Computed values

tetragonal SrCa<sub>2</sub>Al in P4/mmm, neutral antisite Sr on the Ca sublattice (Sr<sub>Ca</sub>), cell size N<sub>atoms</sub> = 32 by r2SCAN => density of states within about 0.4 eV of the Fermi energy 0.854 states/eV per atom
tetragonal TiAu<sub>2</sub> in I4/mmm, Au-site Pb (Pb<sub>Au</sub>), site fraction 1/18 by PBEsol => density of states within about 0.4 eV of the Fermi energy 0.829 states/eV per atom, spin polarisation in the vicinity of the Fermi level 25.60 %, total magnetization of the cell 4.637 Bohr magnetons, maximum local spin moment 0.709 Bohr magnetons
orthorhombic YRuO<sub>3</sub> in Pnma by MACE-MPA-0 (machine-learned potential) => compression modulus 191 GPa
In4Al3P5Sb2 in Cm, neutral Al vacancy (site 3 of 3), 42-atom cell by r2SCAN (remark: doubtful) => total magnetization of the cell 0.411 Bohr magnetons, maximum local spin moment 0.076 Bohr magnetons
trigonal TaWN in P3m1, (11-20) surface plane, film 7.6 angstroms in thickness by r2SCAN => work function Φ 3.91 eV
tetragonal Ir<sub>3</sub>Pt in P4/mmm, neutral Ir-site vacancy (V<sub>Ir</sub>) (next to 12 Ir), iridium-rich, 48 atoms/cell by HSE06 (remark: doubtful: it includes the strain energy of another functional's geometry) => defect formation enthalpy ΔH<sub>f</sub> 2.09 eV
trigonal AlSiS<sub>3</sub> in P-31m by PET-OMAD-S+D3(BJ) (machine-learned potential) => elastic stiffness constant C<sub>44</sub> 5.32 GPa, frequency of the highest optical mode at Γ in the computed cell 612.5 cm-1, Poisson's ratio (Voigt–Reuss–Hill average) 0.245
orthorhombic Nb<sub>2</sub>MoGe<sub>6</sub> in C222, (001) surface plane, film 6.7 angstroms in thickness by PBEsol => density of states within about 0.2 eV of the Fermi energy 0.899 states/eV per atom
tetragonal Ti<sub>3</sub>PdNi<sub>2</sub> in P4/mmm by PET-OMat-S (machine-learned potential) => atomic volume 14.3 Å3/atom
trigonal Ta<sub>2</sub>NbCN<sub>2</sub> in P3m1, Nb-site W (W<sub>Nb</sub>), site fraction 1/4 by HSE06 => substitution energy E<sub>sub</sub> 0.54 eV
V6IrAu in Pm-3, neutral B interstitial, 32-atom cell by PBEsol => density of states within about 0.4 eV of the Fermi energy 1.030 states/eV per atom
hexagonal WMoS<sub>4</sub> in P-6m2, S-site Bi (Bi<sub>S</sub>) (next to 3 Mo), site fraction 1/16 by AK13 => total magnetization of the cell 1 Bohr magnetons, maximum local spin moment 0.240 Bohr magnetons
cubic TiRuCoGe in F-43m, (110) surface plane, film 4.2 angstroms in thickness by r2SCAN (remark: doubtful: it includes the strain energy of another functional's geometry) => surface energy γ 1.95 J m⁻²
cubic Ca<sub>2</sub>RuH<sub>6</sub> in Fm-3m, (111) surface plane, film 16.4 angstroms in thickness by HSE06 => E<sub>vac</sub> − E<sub>VBM</sub> 4.77 eV
Ba3GeO in Pnma, (100) surface, 7.5 Å film by MACE-MPA-0 (machine-learned potential) => surface energy γ 0.30 J m⁻²
ZrTeHI, Sb substituting for Te in a sheet, 1 in 9 by PBEsol (remark: doubtful) => work function Φ 3.94 eV
Sc6PtCu5 in Cmmm, neutral H interstitial, 36-atom cell, from the pure elements by HSE06 (remark: doubtful: it includes the strain energy of another functional's geometry) => defect formation enthalpy ΔH<sub>f</sub> -0.43 eV
inverse spinel NiGa<sub>2</sub>O<sub>4</sub> in Imma, O-site N (N<sub>O</sub>) (next to 3 Ga and 1 Ni), site fraction 1/16 by r2SCAN (remark: not the ground state) => total magnetization of the cell 7 Bohr magnetons, maximum local spin moment 1.665 Bohr magnetons
TiV2Si6 in C222, (001) surface, 6.4 Å film by PBEsol => density of states within about 0.2 eV of the Fermi energy 0.717 states/eV per atom, spin polarisation in the vicinity of the Fermi level -6.84 %, maximum local spin moment 0.858 Bohr magnetons
rhombohedral Fe<sub>3</sub>IrSi<sub>4</sub> in R3, Si-site Al (Al<sub>Si</sub>) (next to 6 Fe, 1 Ir and 6 Si), site fraction 1/16 by PBEsol => density of states within about 0.4 eV of the Fermi energy 0.767 states/eV per atom, spin polarisation in the vicinity of the Fermi level 4.17 %, total magnetization of the cell 3.586 Bohr magnetons, maximum local spin moment 0.406 Bohr magnetons
Y<sub>2</sub>GeCl<sub>2</sub>, 2D sheet by HSE06 => CBM depth below vacuum 3.84 eV
hexagonal CaNi<sub>2</sub>Ga in P6<sub>3</sub>/mmc by MACE-MPA-0 (machine-learned potential) => atomic volume 18.3 Å3/atom
tetragonal HfTi<sub>2</sub>Al<sub>4</sub> in I4/mmm by PBEsol => elastic stiffness constant C<sub>33</sub> 200.3 GPa, elastic stiffness constant C<sub>44</sub> 78.20 GPa, Poisson's ratio (Voigt–Reuss–Hill average) 0.238, longitudinal sound velocity v<sub>l</sub> (polycrystalline) 6.355 km/s, transverse sound velocity v<sub>t</sub> of the polycrystalline aggregate 3.725 km/s, θ<sub>D</sub> from elastic constants 480.8 K
BaNiO3 in P63mc, Cd_Ni defect, substitution level 1/6 by r2SCAN => total magnetization of the cell 2 Bohr magnetons, maximum local spin moment 0.280 Bohr magnetons
triclinic CuAgBrCl<sub>3</sub> in P1 by r2SCAN+D3(BJ) (remark: doubtful: the cells may be in different spin or electronic states, so their differences needn't come from the stated change) => nearest-neighbor distance averaged over all atoms 2.311 Å, avg. distance from Ag to its 4 NNs 2.529 Å, avg. distance from Cu to its 4 NNs 2.281 Å
MgSc2CSn in P2/m by PBEsol => density of states within about 0.4 eV of the Fermi energy 0.204 states/eV per atom
rhombohedral Ba<sub>2</sub>CaAu in R3m, neutral interstitial O atom (O<sub>i</sub>), cell size N<sub>atoms</sub> = 28 by PBEsol => density of states within about 0.4 eV of the Fermi energy 1.019 states/eV per atom
orthorhombic InTiF<sub>5</sub> in Imm2, (010) surface plane, film 4.5 angstroms in thickness by r2SCAN => CBM depth below vacuum 5.04 eV
RhPCl<sub>2</sub>, P-site Te (Te<sub>P</sub>) in a sheet, site fraction 1/9 by MS1 => total magnetization of the cell 1 Bohr magnetons, maximum local spin moment 0.268 Bohr magnetons
SrPdF6 in R-3, neutral H interstitial, 32-atom cell by PBE0 => theoretical largest gap near E<sub>F</sub> 3.728 eV, theoretical E<sub>gap</sub> (HOMO-LUMO) 3.728 eV, total magnetization of the cell 1 Bohr magnetons, maximum local spin moment 0.664 Bohr magnetons
trigonal SrOs<sub>2</sub>O<sub>6</sub> in P-31m, (10-11) surface plane, film 6.8 angstroms in thickness by r2SCAN => CBM depth below vacuum 3.89 eV
rhombohedral V<sub>5</sub>Al<sub>2</sub>C<sub>3</sub> in R-3m by HSE06 => density of states within about 0.4 eV of the Fermi energy 0.372 states/eV per atom